Calculated properties

Ti8V24BC8 (Pm), no spin / r2SCAN meta-GGA / formation energy -0.4 eV/atom
LaPt2Ge2 (P21/c) / r2SCAN meta-GGA / net magnetic moment 0.0 μB/atom